DFT results

At the r²SCAN+rVV10 level, an N atom (bonded to 2 C and Hf, and to Ga of the surface) of intact adsorbed HfCp(NMe2)3 on bare amorphous InGaZnO4 (coverage 0.86 per nm²) (remark: one small patch, and a learned potential made the glass) shows a length of the shortest nitrogen–carbon bond of 1.47 Å, a longest N–C bond length of 1.48 Å, a N–Hf bond length of 2.35 Å, a distance from adsorbate N to the bonded surface Ga atom of 1.99 Å and a vertical distance above the highest heavy atom of the adsorbate-free surface of -0.1 Å.

At the r²SCAN level, Hᵢ-Se_Si in silicon-I (q = +1) (remark: such values missed their lab check; one k-point can split like atoms by about 0.3 eV; the frozen core may make Si's shifts 10 to 20% too large) shows a ΔEB(Si 2p) w.r.t. perfect bulk (initial-state approx., 1 atom, 0.8 Å from defect center) of 0.05 eV, an initial-state contribution to the Si 2p XPS binding-energy shift from the pristine crystal, averaged over 3 atoms 2.5 Å from the defect centre of 0.13 eV, an initial-state contribution to the Si 2p XPS binding-energy shift from the pristine crystal, averaged over 3 atoms 3.9 Å from the defect centre of 1.12 eV, an initial-state contribution to the Si 2p XPS binding-energy shift from the pristine crystal, averaged over 3 atoms 4.0 Å from the defect centre of 0.14 eV, an initial-state contribution to the Si 2p XPS binding-energy shift from the pristine crystal, averaged over 5 atoms 4.5 Å from the defect centre of 0.38 eV and an initial-state contribution to the Si 2p XPS binding-energy shift from the pristine crystal, averaged over 3 atoms 4.6 Å from the defect centre of 0.15 eV.